GW (G₀W₀@PBE) run on Ca4MgTe5 in R-3m finished: theoretical minimum vertical band gap = 3.523 eV
hybrid DFT (HSE06) run on WMoRuCo5 in C2, -2.4% [010] uniaxial strain finished: DOS within ~0.4 eV of EF = 0.474 states/eV per atom, strain energy per atom = 9.635 meV per atom, tension-positive uniaxial stress = -11.24 GPa
PBEsol+SOC run on CsKMoBr6 in F-43m finished: net magnetic moment μ = 0.22 μB/atom
DFT (r2SCAN) run on Cd4STe3 in P3m1 finished: C33 = 73.76 GPa, C44 = 11.92 GPa, polycrystalline Poisson's ratio ν (Hill average) = 0.353, longitudinal sound velocity vl (polycrystalline) = 3.360 km/s, transverse elastic wave velocity in the polycrystal = 1.599 km/s, θD from elastic constants = 167.4 K
optPBE-vdW run on BaSrY2O5 in P-1, biaxially strained by +0.75% in the (001) plane finished: theoretical electronic band gap = 3.19 eV
DFT-PBEsol run on Zr5Zn in P4/mmm finished: C33 = 125.1 GPa, C44 = 52.69 GPa, polycrystalline Poisson's ratio ν (Hill average) = 0.352, longitudinal sound velocity vl (polycrystalline) = 4.558 km/s, transverse elastic wave velocity in the polycrystal = 2.181 km/s, θD from elastic constants = 265.1 K
DFT-PBEsol run on CdMg4S3Te2 in Imm2 finished: volume = 26.7 Å^3/atom
DFT-PBEsol run on NdCuCoP2 in I-4m2 finished: volume = 14.4 Å^3/atom